Simulation summary

Hg3STe5Zn3 in #156, Cu on the Zn site (site 2 of 3), dopant: Cu, 11.1% by DFT (LDA) → calculated HOMO-LUMO gap 0.000 eV